DFT results

SnTaTi$_2$ in P4$_2$/mmc, +2% biaxial strain in the (001) plane
functional: SevenNet-l3i5 (machine-learned potential)
strain energy per atom: 10.26 meV atom⁻¹
average in-plane stress (σ$_{xx}$ + σ$_{yy}$)/2 (tensile > 0): 4.433 GPa